The initial uptake of tricarbonyl(2,3-dimethylbutadiene)ruthenium with no inhibitor on bare TiC(100) versus methylated amorphous SiO2 (a model of SiOCH), with 2.8 Si-CH3 and 1.4 OH per nm² (gas-phase precursor at a pressure of 10 Pa) was studied in transition-state theory on optB88-vdW//r2SCAN+rVV10 (no better than guessing on published processes) (remark: r2SCAN+rVV10 missed its lab check on sticking probabilities; first steps on ideal surfaces, not a film's selectivity; one patch of a glass that a learned potential made; the slab may have a lower form; this approach missed its lab check on selectivity; uptake on SiOCH may be too low; uptake on TiC(100) may be too high), where its log₁₀ of the uptake selectivity ratio, TiC(100) over SiOCH, at 150 °C equals 10.5.